First-principles data

formula; symmetry; system; theory; result
Pt2Cu intermetallic; -; (001) film, ≈11 Å thick, Pt → Pd substitution at the outermost Pt sites; DFT (LDA); vacuum work function 5.54 eV
HfZrNb2Sn2 intermetallic; I4mm, No. 107; -; DFT-PBEsol; atomic volume 20.5 Å^3/atom
C3NH5Br; P-1, No. 2; sheet, 2 layers thick; DFT (LDA); IP 6.76 eV
As1 In3 P1 Sb1; Pm, No. 6; S at the As position (site 1 of 2), 1 out of 4; DFT-r2SCAN; "lattice parameter a 7.583 angstrom; b-axis lattice constant 4.406 angstrom; cell length c 10.70 angstrom; average nearest-neighbor distance at the 4-coordinate dopant site 2.674 angstrom; atomic volume change ΔΩ/Ω_0 0.429 %"
As1 Ga1 In4 Sb4; Imm2, No. 44; (100) surface plane, 9.0 Å thick; DFT-HSE06; computed E_g^dir 1.096 eV
barium nickel germanide (BaNi2Ge); P63/mmc, No. 194; -; PET-OMat-S (machine-learned potential); atomic volume 20.9 Å^3/atom
Br2 Cl6 Cs1 Ge2 Rb3; Amm2, No. 38; -; DFT-HSE06; mixing energy relative to Cs2GeCl3Br and Rb2GeCl3Br in the I4mm structure -0.823 meV atom⁻¹
zirconium cobalt germanide (Zr2CoGe2); C2/m, No. 12; (010) surface plane, 3.9 Å thick; DFT-HSE06; DOS near E_F (about ±0.2 eV) 0.562 states/eV per atom
HfNiCuIn intermetallic; P-3m1, No. 164; neutral Cu on the Ni site, supercell size: 32 atoms; DFT-r2SCAN; "mean radial displacement of the defect's first coordination shell (positive outward) 0.018 angstrom; largest displacement of a host atom 0.091 angstrom"
Ba3 S5 Si1; P-43m, No. 215; -; DFT-PBEsol; "onset of the high-absorption region (α ≥ 10/μm) 3.233 eV; reflectance at 589 nm 17.87 %; real refractive index (589 nm) 2.464; optical extinction coefficient at a wavelength of 589 nm 0.000; real refractive index (193 nm) 2.092; optical extinction coefficient at a wavelength of 193 nm 1.825"
europium gold zinc germanide (EuAuZn2Ge); Fmm2, No. 42; -; rev-vdW-DF2+U; net magnetic moment μ 1.41 μB per atom
MnReAu2Ga4 intermetallic; C2/m, No. 12; -; DFT-r2SCAN; net magnetic moment μ 0.46 μB per atom